Calculated properties

With PBEsol with a finer k-mesh on r2SCAN+rVV10 geometries, we obtain for an MFM capacitor at V = 0 (film: Pca21 Hf0.5Zr0.5O2 (001), both electrodes: W (110)) (8 cation planes thick, ordered alloy, bcc W strained to fit the film, abrupt single-domain model, polarization counted from cubic fluorite, with 1/2 O removed for each outermost cation at its top interface, at the bottom electrode) (remark: the same calculation in r2SCAN+rVV10 missed its lab check; includes any change in the interface's bonding) an electron barrier with polarization pointing away from the electrode minus that with it pointing toward the electrode of -0.33 eV.